Calculated properties

compound, functional, remark, result
gas-phase reaction AsH2(vinyl) → AsH + C2H4, ωB97M(2)//PBE0-D3(BJ), not checked against measurements; the products need a change of spin, "enthalpy of activation, ΔH‡, at T = 298 K for one step 187.2 kJ/mol"
the gas-phase reaction SiH2Br2 + HF → SiH2FBr + HBr, ωB97M-V//PBE0-D3(BJ), not checked against measurements; the barrier from the reactants' complex may be much higher, "enthalpy of activation at 298 K (one step, relative to separated reactants) 94.7 kJ/mol; one-step Gibbs free energy barrier at 298 K and 1 bar relative to the separated reactants 135 kJ/mol; one-step Gibbs free energy barrier at 500 K and 1 bar relative to the separated reactants 163 kJ/mol; one-step Gibbs free energy barrier at 700 K and 1 bar relative to the separated reactants 191 kJ/mol"
ligand-exchange pathway from IrCl₃ + Si₂H₆ to IrHCl₂ + SiH₃SiH₂Cl in the gas phase, r2SCAN-D4//ωB97X-D3(BJ), not checked against measurements; the saddle lies below the separated products; strong spin-orbit coupling is left out, enthalpic barrier at 298 K from infinitely separated reactants along the triplet reaction path -115.2 kJ/mol
gas-phase reaction AlH(CH3)F → Al(CH3) + HF, ωB97M(2)//PBE0-D3(BJ), the same calculation in ωB97M-V missed its lab check on main-group barriers, ΔH‡ at 298 K for one step 331.0 kJ/mol